| Formula | System | Theory | Remark | Adsorption free energy in the harmonic approximation at 200 °C and 10 Pa [eV] | Adsorption free energy in the harmonic approximation at 300 °C and 10 Pa [eV] | Adsorption free energy in the harmonic approximation at 400 °C and 10 Pa [eV] |
|---|---|---|---|---|---|---|
| PF3 on Rh(111) | - | r2SCAN+rVV10//rev-vdW-DF2 | the same calculation in rev-vdW-DF2 missed its lab check on binding energies; the slab's lower magnetic state isn't used | -1.00 | -0.75 | -0.50 |
| atomic I adsorbed on Si-terminated C49-TiSi2(021) (axes a < c < b) | - | optB88-vdW//rev-vdW-DF2 | the same calculation in rev-vdW-DF2 missed its lab check on binding energies | -1.77 | -1.56 | -1.36 |
| Hdmap adsorbed on Al/Ni-terminated NiAl(110) | Hdmap: 1-dimethylamino-2-propanol | optB88-vdW//rev-vdW-DF2 | the same calculation in rev-vdW-DF2 missed its lab check on binding energies | 0.13 | 0.40 | 0.66 |
| HCN adsorbate on Al3Ta(110), Al-terminated | - | optB88-vdW//rev-vdW-DF2 | the same calculation in rev-vdW-DF2 missed its lab check on binding energies | -0.06 | 0.20 | 0.46 |
| Ru(chd)(CO)3 adsorbed on Ru(10-11) | chd: 1,3-cyclohexadiene | r2SCAN+rVV10//rev-vdW-DF2 | the same calculation in rev-vdW-DF2 missed its lab check on binding energies; some starts fell apart, so it may be short-lived | -3.78 | -3.45 | -3.13 |
| BHF2 on Mo(111) | - | r2SCAN+rVV10//rev-vdW-DF2 | the same calculation in rev-vdW-DF2 missed its lab check on binding energies | -0.24 | 0.01 | 0.26 |
| CH2NH adsorbate on NiSi2(111), Si-terminated | - | optB88-vdW//rev-vdW-DF2 | the same calculation in rev-vdW-DF2 missed its lab check on binding energies | -0.13 | 0.13 | 0.39 |
| HMe-amd adsorbed on Al-terminated θ-CuAl2(001) | HMe-amd: N,N'-dimethylacetamidine | rev-vdW-DF2 | this method missed its lab check on binding energies | -0.54 | -0.22 | 0.10 |
| surface-bound CH2CNH on IrSi (011) in the b < a < c axis setting, Si-terminated | - | optB88-vdW//rev-vdW-DF2 | the same calculation in rev-vdW-DF2 missed its lab check on binding energies | -0.88 | -0.59 | -0.30 |
| SiF3CH3 adsorbate on TaSi2(10-12), Si-terminated | - | r2SCAN+rVV10//rev-vdW-DF2 | the same calculation in rev-vdW-DF2 missed its lab check on binding energies | 0.79 | 1.01 | 1.23 |
| MoOBr2 surface species on an MoSi2(112) slab (tetragonal, Si-terminated) | - | rev-vdW-DF2 | this method missed its lab check on binding energies; some starts fell apart, so it may be short-lived | -2.76 | -2.45 | -2.15 |
| ZnF2 adsorbed on Ir(111) | - | r2SCAN+rVV10//rev-vdW-DF2 | the same calculation in rev-vdW-DF2 missed its lab check on binding energies | -0.68 | -0.46 | -0.25 |